Computed values

1. Au2 Ho1 Si2 (I4/mmm, no. 139): DFT (r2SCAN) (remark: 4f moments left out) magnetic moment per atom 0.00 μB/atom
2. Gd2 Pt1 (Pnma, no. 62): DFT (r2SCAN) magnetic moment per atom 5.08 μB/atom
3. BaCu2O4 (I41/a): DFT (PBE) magnetic moment per atom 0.00 μB/atom
4. ordered HgI1.5Br0.5 (R3m, no. 160): DFT (r2SCAN) magnetic moment per atom 0.00 μB/atom